Task: estimate the PBE+D3(BJ) result for ZrTiO4 (zirconium titanate) [P-3m1].
Answer: formation energy -2.99 eV/atom
As measured, ZrTiO4 (Pbcn) has a formation enthalpy of -2024.1 kJ/mol (298 K).

Task: estimate the GGA-PBEsol result for Ge1 Ni1 Pt1 Si1 [Pmn2_1].
Answer: formation energy -0.54 eV/atom

Task: estimate the GGA-PBEsol result for S5 Se1 Sn3 [P3m1] (remark: doubtful: it includes the strain energy of another functional's geometry).
Answer: formation energy -0.43 eV/atom

Q: What does LDA give for Na3 Se4 Ta1 [I-43m]?
A: The formation energy is -0.99 eV/atom.